compound	symmetry	theory	total EPC strength
LuHf2Nb3In2	P4/mmm	linear response in PBEsol	0.76
AISe	R-3m	linear response in PBEsol	0.79
SrCu2	I41/amd	linear response in PBEsol	0.20
LuRu	Pm-3m	linear response in PBEsol	0.40
ZnZr3	P4/mmm	linear response in PBEsol	0.79
Ag3Hg2GaO2	P-3m1	linear response in PBEsol	0.28
GaNb2TaB4	P-6m2	linear response in PBEsol	0.39
AgNb4Hf3	P4/mmm	linear response in PBEsol	0.84
ReW2Hf3Ge3	Amm2	linear response in r2SCAN	1.04
BeZrSi	P6_3/mmc	linear response in PBEsol	0.11
AgLaSi	P-6m2	linear response in PBEsol	0.50
In2Te	P-3m1	linear response in PBEsol	0.60